Q: What does PBE0-D3(BJ) on r2SCAN+rVV10 geometries give for the reaction Si-O + NH3 → Si-NH2 + H-O of one molecule with one Si-O bond in Hf2Si2O5N2 in non-crystalline form (at one 1.61 Å bond picked for a low product, with the attacked Si bonded to 3 O and 1 N, and the leaving O to 1 Si and 1 Hf at an angle of 97° to the bond) (remark: not checked against measurements; a learned potential made the glass; other bonds change too; the search is unsure in glasses with a metal)?
A: The pre-reaction complex (PRC) formation energy from the free gas molecule and the empty glass host is -0.37 eV.

Q: What does r2SCAN on r2SCAN+rVV10 geometries give for the reaction Si-O + H2S → Si-SH + H-O of one molecule with one Si-O bond in amorphous SiOCN with 11 at.% H (Si40O40N18C10H14 model) (at a typical Si–O–Si linkage of 120°, breaking bond 1.62 Å, target Si bonded to 3 O and 1 N, leaving O to 2 Si) (remark: not checked against measurements; the glass is a bond-switching model)?
A: The pre-reaction complex (PRC) formation energy from the free gas molecule and the empty glass host is -0.10 eV.

Q: What does PBE0-D3(BJ) on r2SCAN+rVV10 geometries give for the reaction Ge-Se + HF → Ge-F + H-Se of one molecule with one Ge-Se bond in GeSe2 in non-crystalline form (attack at the Ge of one GeSe4 unit, 2.37 Å bond taken as typical, leaving Se shared by 2 Ge with a bridging angle of 98°) (remark: not checked against measurements; a learned potential made the glass)?
A: The pre-reaction complex (PRC) formation energy from the free gas molecule and the empty glass host is -0.35 eV.